Calculated properties

compound  method  electrons' ionisation threshold [eV]
0.5 µm of In4AsP3, doped to 5e16 cm⁻³  golden-rule ionisation rates on PBE orbitals with energies matched to HSE06  3.53